Calculated properties

When the point defect Co_Si (next to 1 C) in Si4CGe3 (R3m) (1 out of 16) is calculated with AM05, the mean density of states in a window of roughly ±0.4 eV centred on E_F is 0.165 states/eV per atom.
When TaWSi2C4 (P3m1) is calculated with DFT-PBE, the mean density of states in a window of roughly ±0.4 eV centred on E_F is 0.370 states/eV per atom.